DFT results

| Crystal | Space group | Theory | Remark | Maximum zone-center phonon frequency (no LO-TO splitting) [cm^-1] |
|---|---|---|---|---|
| Mg3Zn4Si2 | P-62m | PET-OMAD-S (machine-learned potential) | without LO-TO splitting | 298 |
| Ta4NbV3Fe4 | P2/m | DFT-PBEsol | without LO-TO splitting | 388 |
| BeZn4Se4Te | R3m | MACE-MPA-0+D3(BJ) (machine-learned potential) | without LO-TO splitting | 525 |
| CoIn₂ | #225 | DFT-PBEsol | without LO-TO splitting | 187 |